| compound | symmetry | system | method | remark | result |
|---|---|---|---|---|---|
| amorphous Al2O3 | - | reaction Al-O + HBr → Al-Br + H-O of one molecule with one Al-O bond, at one 1.91 Å bond picked as typical, with the attacked Al bonded to 5 O, and the leaving O to 4 Al at angles of 91°, 92° and 156° to the bond | r2SCAN+rVV10 | a learned potential made the glass; other bonds change too; the molecule falls apart with no barrier; the attacked bond doesn't fully break | zero-point correction to the reaction energy (from the free gas and the empty glass) 0.16 eV |
| reaction SiH₂FBr(g) → SiH₂F(g) + Br(g) | - | - | B2GP-PLYP-D3(BJ)//ωB97X-D3(BJ) | not checked against measurements | bond dissociation energy at 0 K 4.08 eV |
| NiAl | Pm3̄m, #221 | Mo diffusion by exchange with a vacancy, on the Al sublattice, in a pair with one Al vacancy | r²SCAN | - | Bader charge of Mo (at the transition state) 0.75 e; magnetic moment of Mo (at the transition state) 0.0 μB; relaxation volume (at the transition state) -0.4 Å³; shortest Mo-Ni distance (at the transition state) 2.36 Å |
| gas-phase dissociative electron attachment e⁻ + ZnCl2(NHMe2) → ZnCl(NHMe2) + Cl⁻ | - | - | r2SCAN-D4//ωB97X-D3(BJ) | not checked against measurements | thermochemical threshold energy at 0 K 1.06 eV |
| clean Cu(111) | - | reaction [C5H4N]* + HfI4 → I* + [C5H4N]HfI3* at a full inhibitor layer of pyridine (bound by pyridine → C5H4N* + ½ H2; 4.7 per nm²), A = 1.48 nm² per cell | r2SCAN+rVV10 | not checked against measurements; a higher saddle may lie on the way; from a constrained structure, not a true saddle | transition-state energy (relative to the separated reactants) 1.81 eV; activation barrier (from the adsorbed state) 2.42 eV |
| second transition state in the aqueous cleavage of the Si-O bond of Si(OCH3)2(CH=CH2)-OCH3 by OH⁻ | - | 3 further explicit waters, etchant at 1 mol/L, associative path; at this point: Si-O breaks and H transfer | ωB97M-V/SMD//B3LYP-D4 | - | Si-O Wiberg bond order (bond to the leaving group) 0.19; intrinsic atomic orbital charge on the central Si 1.76 e; intrinsic atomic orbital charge on the leaving O -0.72 e |
| thermal ALD of Ru on Ru(0001) from Ru(cod)(CO)3, then O2, then H2 | - | doses: 10 Pa for 2 s then 100 Pa for 10 s then 100 Pa for 10 s, with 5 s purges, cod: 1,5-cyclooctadiene | a mean-field microkinetic model on optB88-vdW//rev-vdW-DF2 (worse than guessing on published processes) | this model missed its lab check; the model has no sink for the precursor's carbon, so any that stays limits growth; no growth of Ru, with solid RuO2 favoured; that may be false, as this functional puts deposition too far uphill | net Ru growth per cycle (100 °C) 0.00 atoms/nm² |
| reaction Ti(N(CH3)2)(Cp)* → Ti(Cp)* + N(CH3)2* on Si-terminated C54-TiSi2(111) | - | - | r2SCAN+rVV10//rev-vdW-DF2 | the same calculation in rev-vdW-DF2 missed its lab check | activation barrier from the adsorbed reactant 0.47 eV |
| amorphous 1:3:6 indium-gallium-zinc oxide | - | O atom (bonded to 1 In and 2 Zn; 2.99 Å from the defect) at an O vacancy (charge 0; the missing O was bonded to 1 In, 2 Ga and 1 Zn; nearest metals Ga at 1.7 Å, Ga at 1.7 Å, Zn at 1.8 Å, In at 2.7 Å and Ga at 3.2 Å) | r²SCAN | such values missed their lab check; a learned potential made the glass; the sign means little, as η is near 1 | quadrupole coupling C_Q of ¹⁷O -3.44 MHz; field-gradient asymmetry η 0.93 |
| amorphous SiO₂ surface with an OH density of 4.1 nm⁻² | - | NH3 adsorbed on a full inhibitor layer of (dimethylamino)trimethylsilane (bound by SiMe3(NMe2) + H* → SiC3H9* + C2H7N; 2.8 per nm²), A = 1.45 nm² per cell | HSE06-D3(BJ)//r2SCAN+rVV10 | r2SCAN+rVV10 missed its lab check on layers' densities and losses; one patch of a glass that a learned potential made; the slab has a lower form | molecular adsorption energy (negative if bound) -0.33 eV |
| a-InGaZnO₄ (cooling rate 270 K/ps) | - | O atom (bonded to 3 In and 1 Ga; 2.87 Å from the defect) at interstitial H (charge -1; as a hydroxyl; nearest metals Ga at 2.2 Å, In at 2.6 Å, In at 2.6 Å, Zn at 2.9 Å and In at 3.4 Å) | r²SCAN | such values missed their lab check; a learned potential made the glass; it may ionize in a larger cell; metals trap two of the electrons, and in HSE06 such forms are almost never as stable as charge +1 | quadrupole coupling C_Q of ¹⁷O -2.08 MHz; field-gradient asymmetry η 0.59 |
| bixbyite In₂O₃ | Ia3̄, #206 | defect pair of an O vacancy and F on the O site, charge +1, atom: In with 4 O at 2.12 to 2.28 Å and 1 F at 2.52 Å, 1.9 Å from the defect | PBEsol ΔSCF on r2SCAN geometries | such values missed their lab check, which had only other elements; less sure, as charge may have moved towards the hole | core-level In 3d binding-energy shift (relative to the same site in the perfect crystal) 0.29 eV; core-level In 3d binding-energy shift (relative to the mean over In's sites in the perfect crystal) 0.30 eV |
| Pb-doped polar orthorhombic Hf₀.₅Zr₀.₅O₂ (Pca2₁) with Pb on 6.25% of cation sites and charge-compensating vacancies on 3.12% of O sites | - | zero stress, single Hf₁₅Zr₁₅Pb₂O₆₂ SQS, single domain, axis 1 ∥ long axis, axis 3 ∥ P (fluorite reference) | LDA | not checked against measurements | elastic constant C44 85 GPa; elastic constant C55 87 GPa; elastic constant C66 111 GPa |
| Sc-doped polar orthorhombic HfO₂ (Pca2₁) with Sc on 18.8% of cation sites and charge-compensating vacancies on 4.69% of O sites | - | zero stress, single Hf₂₆Sc₆O₆₁ SQS, single domain, axis 1 ∥ long axis, axis 3 ∥ P (fluorite reference) | r2SCAN+rVV10 | not checked against measurements; the polar phase is strongly distorted; a more distorted form of the stress-free polar phase is lower | piezoelectric constant e31 1.16 C/m²; piezoelectric constant e32 -0.28 C/m²; piezoelectric constant e15 0.14 C/m²; piezoelectric constant e24 0.84 C/m² |
| Si₂N₂O | Cmc2₁, #36 | defect pair of an interstitial H atom and B on the Si site, charge -1, spin 1/2, about C1 symmetry, nucleus: N with 3 Si at 1.72 Å, 2.63 Å from the atom with the most spin | r2SCAN on HSE06 geometries | this charge is never the stable one; in a test radical the isotropic part was over 25% off the all-electron value | isotropic ¹⁴N hyperfine coupling a 5.64 MHz; axial ¹⁴N hyperfine coupling b (A∥ = a + 2b) 1.84 MHz |
| fragmentation of Ru(CH₂C(CH)CH₂)(CO)₃ into Ru(CO)₃ and CH₂C(CH)CH₂ (all adsorbed) on the aluminum-terminated (100) facet of RuAl | - | - | optB88-vdW//rev-vdW-DF2 | the same calculation in rev-vdW-DF2 missed its lab check | activation barrier from the adsorbed reactant 0.42 eV |
| amorphous 3:1:2 indium-gallium-zinc oxide | - | In atom (bonded to 5 O at 2.06 to 2.22 Å), pristine structure from quench run 6 | r2SCAN with semicore states | such values missed their lab check, which had only other elements; a learned potential made the glass | quadrupole coupling C_Q of ¹¹⁵In -125 MHz |
| gas-phase elimination of an atomic fluorine anion from MoO₂F₂⁻ to leave MoO₂F | - | - | ωB97M-V//ωB97X-D3(BJ) | not checked against measurements | dissociation energy at 0 K 4.41 eV |
| interstitial Cl in amorphous In-Ga-Zn-O with an In:Ga:Zn atomic ratio of 2:3:1 | - | site optimized at q = -1 to chloride, Cl bound to In neighbors at 2.48 Å, 2.70 Å and 2.76 Å, εF at the CBM, Cl chemical potential from ½Cl₂ | HSE | a learned potential made the glass; not checked against measurements; one site in one model | formation energy (charge -1) -0.62 eV |
| Ag | Fm3̄m, #225 | impurity-diffusion jump of one platinum atom into a neighboring silver vacancy, jump vector (0, 0.5, 0.5) in fractional coordinates, jump length 2.9 Å | RPBE | not checked against measurements | energy barrier 0.95 eV |
| MoO(NH)Cl* → MoO(NH)* + Cl* on the Mo/N-terminated β-Mo₂N(001) surface | - | - | r2SCAN+rVV10//rev-vdW-DF2 | this method puts whole depositions too far uphill | reaction energy (each species adsorbed separately) -0.50 eV |
| splitting of adsorbed H₂ into 2 adsorbed hydrogen atoms on the molybdenum (110) surface carrying 7.1 CO species per square nanometer | - | in-plane cell area 1.12 nm² | r2SCAN+rVV10//rev-vdW-DF2 | not checked against measurements | reaction energy (each species adsorbed separately) -0.97 eV |
| La_Hf + V_O complex at the (010)-plane 180° domain wall in Pca2₁ orthorhombic Hf₀.₅Zr₀.₅O₂ | - | with the tetragonal pattern reversed and the polar layers in register, which is locally Pbca, cations ordered in planes that alternate along c, charge +1, defect at (0, 0, 0) and (-0.25, -0.25, -0.25) of the non-polar parent's cell, 3-fold O site, one defect per 53 Å² of wall | r2SCAN+rVV10 | - | shortest bond of La (at its best place at the wall) 2.32 Å; Bader charge of La (at its best place at the wall) 2.15 e; shortest bond of La (in its preferred domain) 2.32 Å; Bader charge of La (in its preferred domain) 2.15 e |
| 1H-MoTe₂ monolayer, free-standing, with one top-side Te point vacancy and one Pd atom | - | adsorption from the upper side, 62 sheet atoms per supercell | r2SCAN+rVV10 | - | highest filled level relative to the vacuum (on the atom's side) -5.03 eV; lowest empty level relative to the vacuum (on the atom's side) -4.06 eV |